First-principles data

Within WC, Mo3Au in Fm-3m (remark: doubtful: it includes the strain energy of another functional's geometry) is found to have a ΔE_mix vs. Im-3m Mo and Im-3m Au of 402.3 meV/atom.